r2SCAN run on CaYAlO4 in I4mm finished: average volume per atom = 11.2 Å3/atom
r2SCAN run on rhombohedral Al2O3 (aluminium oxide) in R-3m, (0001) face finished: valence band maximum below the vacuum level = 5.75 eV
r²SCAN+U run on orthorhombic MnCuGeO4 in Pnma finished: net spin moment = 0.00 μB per atom
r²SCAN+rVV10 run on BiMoS3 in P21 finished: average volume per atom = 22.7 Å3/atom
HSE06 fit to orders run on orthorhombic V2SiO5 in Fddd, transition: Néel finished: Néel temperature in the mean-field approximation from a fit to HSE06 energies of magnetic configurations = 529 K, Weiss temperature θ from exchange constants fitted to HSE06 spin-configuration energies = -476 K, spin-wave bandwidth (HSE06, total-energy mapping) = 144 meV, spin-wave velocity (HSE06, total-energy mapping) = 39.6 km s⁻¹
r²SCAN+rVV10 run on monoclinic TaFe3Se5 in Pc finished: net spin moment = 0.00 μB per atom
r²SCAN+U run on orthorhombic V2Sr2O5 in Ama2 finished: formation energy from the elements = -2.80 eV/atom
r²SCAN+U run on orthorhombic NiCuLu2O5 in Pmc2_1 finished: average volume per atom = 12.7 Å3/atom
r2SCAN run on MnRh2O5H in P63/mmc (remark: the magnetic order is undecided) finished: maximum on-site magnetic moment = 2.91 μ_B, saturation magnetisation μ_0M_s = 0.00 T
r²SCAN+U+rVV10 run on monoclinic NiBi2O5 in P2_1/c finished: formation energy from the elements = -1.17 eV/atom
r2SCAN run on Hf3Zn2 in I4/mmm finished: average volume per atom = 18.8 Å3/atom
r²SCAN+U run on cubic MoNi6O8 in Fm-3m finished: average volume per atom = 10.0 Å3/atom
r²SCAN+rVV10 run on Ag2FeGaTe4 in P-4m2 finished: volumetric mass density = 5.99 g/cm^3, ΔE vs. competing phases = 58 meV atom⁻¹, crystal binding energy relative to isolated atoms = 3.18 eV/atom
r2SCAN run on monoclinic ZrBi2CaS6 in C2/m finished: calculated bandgap = 1.82 eV
r2SCAN run on orthorhombic Tc4Al6La6Sr9O35 in Immm, (101) face finished: surface energy σ = 1.44 J/m²
the learned potential PET-MAD, at its own relaxed structure and not DFT's run on cubic Ir3Ca in Pm-3m finished: MLIP-relaxed volume = 16.13 Å3/atom, MLIP formation energy (MLIP-relaxed structures) = 0.035 eV/atom, ML-potential decomposition energy (negative if stable, all structures relaxed with the same potential) = 433 meV atom⁻¹
r²SCAN+rVV10 run on monoclinic Zn2S3 in P2_1 finished: average volume per atom = 21.4 Å3/atom
r²SCAN+rVV10 run on monoclinic TaSnO4 in C2/c finished: formation energy from the elements = -2.51 eV/atom
r²SCAN+rVV10 run on V3PdSb3 in P1 finished: volumetric mass density = 7.69 g/cm^3, crystal binding energy relative to isolated atoms = 4.22 eV/atom, total DOS at the Fermi energy = 0.548 per eV per atom
r²SCAN+rVV10 run on RuSF2 in C2/m finished: average volume per atom = 14.7 Å3/atom
r²SCAN+rVV10 run on trigonal Ag4Se in P-3m1 finished: volumetric mass density = 9.35 g/cm^3, ΔE vs. competing phases = 173 meV atom⁻¹, crystal binding energy relative to isolated atoms = 2.98 eV/atom, total DOS at the Fermi energy = 0.28 per eV per atom
r²SCAN+U run on Ni2InGaO5 in P63/mmc finished: maximum on-site magnetic moment = 1.65 μ_B, saturation magnetisation μ_0M_s = 0.00 T, energy change from FM to the most stable non-FM ordering = -11 meV per magnetic atom
r²SCAN+U run on orthorhombic MnBe4O5 in Cmc2_1 finished: volumetric mass density = 3.64 g/cm^3, ΔE vs. competing phases = 67 meV atom⁻¹
r2SCAN run on tetragonal BiCsBr2 in P4/mmm finished: bulk modulus = 24 GPa